intermediate of water-mediated In-As bond cleavage in In(OH)$_2$(H$_2$O)-AsH$_2$ (InAs cluster model) in aqueous solution, no further explicit waters, etchant at 1 mol/L, hydrolysis; at this point: with the bond whole and no new group other than water on the metal; ωB97M-V/SMD//B3LYP-D4; WBI(In–As_leaving): 0.47; IAO charge on the central In atom: 1.47 e; IAO charge on the leaving As: 0.28 e